Calculated properties

## orthorhombic SrZrF6 (space group Cmme, No. 67)
r2SCAN results
calculated E_g (direct): 7.19 eV

## trigonal Nd2O2Se (space group P-3m1, No. 164)
HSE06 results
remark: 4f levels left out
calculated E_g (direct): 3.62 eV